ωB97X-D3(BJ) predicts that gaseous SiCl(OEt) (name: chloro(ethoxo)silicon) has a q<sub>Hirshfeld</sub>(Si) of 0.30 e, a q<sub>Hirshfeld</sub>(Cl) of -0.17 e and a partial charge of the coordinated ethoxy group in the Hirshfeld scheme of -0.13 e.
HSE06 on r2SCAN geometries gives an In atom (bonded to 6 O at 2.10 to 2.25 Å) in amorphous mixed oxide of indium, gallium and zinc in the atomic proportions 3:1:2 (quenched sample no. 1, free of defects) (remark: such values missed their lab check, which had only other elements; a learned potential made the glass; the sign means little, as η is near 1) a C_Q (e²qQ/h) of ¹¹⁵In of 155 MHz.
transition-state theory with Eckart tunneling on ωB97M-V//ωB97X-D3(BJ) predicts that the RuF4 + HF abstraction channel of the gas-phase H + RuF5 reaction (remark: not checked against measurements; overstated, as the saddle lies below the reactants) has a log10 of the ratio of reaction rate to collision rate at 100 °C in the high-pressure limit of 0.0, a log10 of the ratio of reaction rate to collision rate at 200 °C in the high-pressure limit of -0.2, a log10 of the ratio of reaction rate to collision rate at 300 °C in the high-pressure limit of -0.4 and a log10 of the ratio of reaction rate to collision rate at 400 °C in the high-pressure limit of -0.7.
ωB97X-D3(BJ) predicts that the transition state of the gas-phase reaction Hf(N(CH3)2)3Cp + SiH3OH → Hf(N(CH3)2)3(OSiH3) + CpH (singlet path; second reactant: a molecular model of a lone silanol, in its smallest model; surface modeled: silica) has a length of the forming H–C bond of 1.33 Å and a forming-bond H-C Mayer BO of 0.54.